Simulation summary

C<sub>2</sub>H<sub>5</sub> + O → C<sub>2</sub>H<sub>4</sub> + OH reaction with all species adsorbed on Mo(110)
functional: harmonic transition-state theory on rev-vdW-DF2
remark: this method missed its lab check on barriers
log10 of the forward rate constant in s⁻¹ at 200 °C, per site at unit coverages: 1.0
log10 of the forward rate constant in s⁻¹ at 300 °C, per site at unit coverages: 3.1
log10 of the forward rate constant in s⁻¹ at 400 °C, per site at unit coverages: 4.6
log10(k<sub>rev</sub>/s⁻¹) at 300 °C, per site at unit coverages: 8.0

low-cristobalite SiO<sub>2</sub>(101) carrying 4.9 single silanol (≡Si–OH) sites per nm², etch step (*O)3Si(SH) + H2O(g) → (*O)3Si(OH) + H2S(g) (H2O replacing SH), 1.63 nm² cell
functional: HSE06-D3(BJ)//r2SCAN+rVV10
position of the slab's lowest empty electronic level after the step and loss of any gaseous product (vacuum level set to zero): -1.45 eV